DFT results

Task: estimate the DFT-HSE06 result for zircon-type yttrium vanadate.
Answer: hole mass (harmonic mean over directions) 4.139 m_e